Calculated properties

Task: estimate the GGA-PBEsol result for Al$_4$P$_2$AsSb (#25).
Answer: lowest optical phonon frequency at Γ (imaginary shown as negative) 67.03 cm-1

Q: What does PET-OMat-S (machine-learned potential) give for FeCr$_2$S$_4$ (iron thiochromite) (#12) (at 6 GPa)?
A: The lowest optical phonon frequency at Γ (imaginary shown as negative) is 147.9 cm-1.